Computed values

* TaVPt2 in C2/m: rVV10 (remark: doubtful: it includes the strain energy of another functional's geometry) energy of mixing from VPt and TaPt in the Pmma structure -3.120 meV/atom